Q: What does PBEsol+D3(BJ) give for Ca6Ge2O [Fm-3m] (remark: doubtful: it includes the strain energy of another functional's geometry)?
A: The formation energy is -1.10 eV per atom.

Q: What does GGA-PBEsol give for CsNaPbF6 [P312]?
A: The formation energy is -2.40 eV per atom.

Task: estimate the DFT-LDA result for Na2 S4 Sb1 Sc1 [P2/m].
Answer: formation energy -1.32 eV per atom

Task: estimate the r²SCAN result for YCd2 [P6/mmm].
Answer: formation energy -0.40 eV per atom

Task: estimate the TM result for Ca2 Ge1 O6 Si1 [Fm-3m].
Answer: formation energy -2.68 eV per atom

Task: estimate the GGA-PBEsol result for Fe1 Mn1 Nb4 Ta4 [Cmmm] (remark: doubtful: it relaxed to a cell whose proportions differ from the given one's by over 8%).
Answer: formation energy -0.07 eV per atom

Task: estimate the r²SCAN result for Ba2 Bi2 O2 Se3 [C2/m].
Answer: formation energy -1.71 eV per atom

Task: estimate the GGA-PBEsol result for Ca1 K2 Mg1 P2 [P-4m2].
Answer: formation energy -0.71 eV per atom

Q: What does optB86b-vdW give for Lu1 N2 O1 Ta1 [Ima2] (remark: doubtful: it includes the strain energy of another functional's geometry)?
A: The formation energy is -2.08 eV per atom.

Task: estimate the TM result for C1 N1 Ru1 Ti1 [Pmm2].
Answer: formation energy -0.23 eV per atom

Task: estimate the MACE-MPA-0+D3(BJ) (machine-learned potential) result for In1 Se3 Y1 [P3m1].
Answer: formation energy -1.19 eV per atom

Q: What does PET-OMat-S (machine-learned potential) give for ordered CrSn0.5Ge1.5 [Amm2]?
A: The formation energy is 0.19 eV per atom.

Task: estimate the RPA@r²SCAN result for GaAlPN [P3m1].
Answer: formation energy -0.51 eV per atom

Task: estimate the GGA-PBEsol result for Cd2 Hg1 S1 Se2 Te1 Zn1 [Pm].
Answer: formation energy -0.45 eV per atom

Task: estimate the DFT-LDA result for In3Ga2AlP2As4 [P1].
Answer: formation energy -0.29 eV per atom

Q: What does AM05 give for Co3 Hf2 In3 Zn3 Zr1 [Imm2] (remark: doubtful: it includes the strain energy of another functional's geometry)?
A: The formation energy is -0.21 eV per atom.